r²SCAN predicts that a Ga atom (bonded to 4 O; 2.94 Å from the defect) at an O vacancy holding two H (charge +2; as one H on metal and a hydroxyl; the missing O was bonded to 1 In, 1 Ga and 1 Zn; nearest metals In at 2.0 Å, Ga at 2.0 Å, Zn at 2.5 Å, Zn at 2.9 Å and Ga at 2.9 Å) in amorphous InGaZnO4 (cooled at 3 K/ps) (remark: not checked against measurements; a learned potential made the glass; without the cell's charged background, about 0.2 eV higher per unit of positive charge; with the core hole its sign may differ) has a Ga 1s binding energy shift in the initial-state approximation, relative to the Ga mean in the pristine film of 0.35 eV and an initial-state gallium 1s core-electron binding energy minus that of the same atom without the defect of 0.08 eV.
r²SCAN predicts that a Ga atom (bonded to 4 O; 3.61 Å from the defect) at an O vacancy holding one H (charge -1; as H on metal; the missing O was bonded to 3 Ga; nearest metals Ga at 1.8 Å, Ga at 1.9 Å, Ga at 2.4 Å, Ga at 3.3 Å and Ga at 3.6 Å) in a-Ga₂O₃ (remark: not checked against measurements; a learned potential made the glass; metals trap two of the electrons, and in HSE06 such forms are almost never as stable as charge +1; without the cell's charged background, about 0.2 eV higher per unit of positive charge; with the core hole its sign may differ) has a Ga 1s binding energy shift in the initial-state approximation, relative to the Ga mean in the pristine film of -0.24 eV and an initial-state gallium 1s core-electron binding energy minus that of the same atom without the defect of 0.43 eV.
r²SCAN gives a Ga atom (bonded to 5 O; to 6 O without the defect; 2.45 Å from the defect) at an O vacancy holding two H (charge +2; as one H on metal and a hydroxyl; the missing O was bonded to 1 In, 1 Ga and 2 Zn; nearest metals In at 1.8 Å, Zn at 2.0 Å, Zn at 2.2 Å, Ga at 2.4 Å and Zn at 3.6 Å) in amorphous phase of In-Ga-Zn-O with 2:1:1 cation stoichiometry (remark: not checked against measurements; a learned potential made the glass; without the cell's charged background, about 0.2 eV higher per unit of positive charge; with the core hole its sign may differ) a Ga 1s binding energy shift in the initial-state approximation, relative to the Ga mean in the pristine film of 0.51 eV and an initial-state gallium 1s core-electron binding energy minus that of the same atom without the defect of 0.45 eV.
r²SCAN predicts that a Ga atom (bonded to 4 O; 3.36 Å from the defect) at an O vacancy holding one H (charge +1; as H on metal; the missing O was bonded to 1 In and 2 Ga; nearest metals Ga at 2.1 Å, Ga at 2.5 Å, In at 3.1 Å, Ga at 3.2 Å and Ga at 3.6 Å) in amorphous In-Ga-O with In:Ga = 2:1 (remark: not checked against measurements; a learned potential made the glass; without the cell's charged background, about 0.2 eV higher per unit of positive charge; with the core hole its sign may differ) has a Ga 1s binding energy shift in the initial-state approximation, relative to the Ga mean in the pristine film of 0.04 eV and an initial-state gallium 1s core-electron binding energy minus that of the same atom without the defect of 0.14 eV.
r²SCAN predicts that a Ga atom (bonded to 5 O; 3.69 Å from the defect) at an O vacancy (charge 0; the missing O was bonded to 3 Ga; nearest metals Ga at 1.5 Å, Ga at 1.8 Å, Ga at 2.1 Å, Ga at 3.2 Å and Ga at 3.5 Å) in amorphous In-Ga-O with In:Ga = 1:5 (remark: not checked against measurements; a learned potential made the glass; with the core hole its sign may differ) has a Ga 1s binding energy shift in the initial-state approximation, relative to the Ga mean in the pristine film of -0.20 eV and an initial-state gallium 1s core-electron binding energy minus that of the same atom without the defect of -0.06 eV.
r²SCAN gives a Ga atom (with a share of the trapped electrons; neighbours O at 1.88, 1.92 and 1.96 Å; nearest metal In at 2.78 Å; 1.61 Å from the defect) at an O vacancy (charge 0; the missing O was bonded to 2 In and 1 Ga; nearest metals Ga at 1.6 Å, In at 2.0 Å, In at 2.6 Å, In at 2.9 Å and In at 3.7 Å) in amorphous In-Ga oxide (In:Ga = 3:1) (remark: not checked against measurements; a learned potential made the glass; with the core hole its sign may differ) a Ga 1s binding energy shift in the initial-state approximation, relative to the Ga mean in the pristine film of 0.09 eV and an initial-state gallium 1s core-electron binding energy minus that of the same atom without the defect of 0.14 eV.
r²SCAN predicts that a Ga atom (bonded to 5 O; 3.96 Å from the defect) at interstitial H (charge -1; as H on metal; nearest metals Ga at 1.7 Å, In at 2.0 Å, In at 2.7 Å, Ga at 3.0 Å and In at 3.6 Å) in amorphous In-Ga-O with In:Ga = 1:1 (remark: not checked against measurements; a learned potential made the glass; usually not the lowest form at this charge; without the cell's charged background, about 0.2 eV higher per unit of positive charge; with the core hole its sign may differ) has a Ga 1s binding energy shift in the initial-state approximation, relative to the Ga mean in the pristine film of -0.20 eV and an initial-state gallium 1s core-electron binding energy minus that of the same atom without the defect of 0.08 eV.
r²SCAN gives a Ga atom (bonded to 5 O; 2.67 Å from the defect) at interstitial H (charge +1; as a hydroxyl; nearest metals Ga at 2.3 Å, Ga at 2.4 Å, Zn at 2.4 Å, Ga at 2.7 Å and Ga at 2.8 Å) in amorphous Ga-Zn-O with Ga:Zn = 5:1 (remark: not checked against measurements; a learned potential made the glass; without the cell's charged background, about 0.2 eV higher per unit of positive charge; with the core hole its sign may differ) a Ga 1s binding energy shift in the initial-state approximation, relative to the Ga mean in the pristine film of 0.35 eV and an initial-state gallium 1s core-electron binding energy minus that of the same atom without the defect of -0.17 eV.